Calculated properties

At the r²SCAN level, La3PdPt2Sn3 [P-62m] shows an occupation n_5d per La atom of 2.1, an occupied La 5d band center relative to the Fermi level of -2.84 eV, an occupation n_4f per La atom of 0.2, an occupied La 4f band center relative to the Fermi level of -2.23 eV, an occupation n_4d per Pd atom of 9.2 and an occupied Pd 4d band center relative to the Fermi level of -3.71 eV. According to r²SCAN, Sr3Nb5O15 [P4/mbm] has an occupation n_4d per Nb atom of 2.6, an occupied Nb 4d band center relative to the Fermi level of -6.47 eV, an occupation n_2p per O atom of 5.0 and an occupied O 2p band center relative to the Fermi level of -5.17 eV.